## Zn$_{2}$CdMgO$_{4}$ [I$\bar{4}$m2]
r2SCAN+D3(BJ) results
electron band mass: 0.23 m0

## RbNbO3 [R3m]
mBJ results
electron band mass: 1.71 m0